HSE06 run on Pb5BeS3Se3 (P3m1) finished: calculated band gap = 1.20 eV